| formula | system | theory | distance from the V atom to its nearest neighbour, O (charge +1) [Å] | displacement of the V atom from the lattice site (charge +1) [Å] | distance from the V atom to its nearest neighbour, O (charge 0) [Å] | displacement of the V atom from the lattice site (charge 0) [Å] | distance from the V atom to its nearest neighbour, O (charge -1) [Å] | displacement of the V atom from the lattice site (charge -1) [Å] |
|---|---|---|---|---|---|---|---|---|
| hexagonal germanium dioxide | vanadium-for-Ge substitution | DD-RSH-CAM | 1.66 | 0.01 | 1.75 | 0.02 | 1.86 | 0.07 |